r2SCAN+rVV10 gives an interstitial Au atom (Auᵢ) in triclinic Ge4 S1 Se3 [P1̄] (chemically ordered alloy) a nearest-neighbour distance dNN of Au (neighbour: Ge), charge +1 of 2.37 Å.
r2SCAN+rVV10 predicts that an interstitial Au atom (Auᵢ) in alpha-germanium selenide (remark: this charge state isn't settled) has a nearest-neighbour distance dNN of Au (neighbour: Ge), charge +1 of 2.39 Å and a nearest-neighbour distance dNN of Au (neighbour: Se), charge -1 of 2.49 Å.